PET-OMAD-S (machine-learned potential) gives In2Ga2N3As in Pm (-1.5% uniaxial strain along [100]) a strain-induced change in total energy of 1.996 meV/atom and a stress along the uniaxial loading direction (positive for tension) of -2.760 GPa.
vdW-DF2 gives TiSi in Cmmm, No. 65 (ε_biax = +1% in the (100) plane) a V/N of 15.8 Å^3/atom.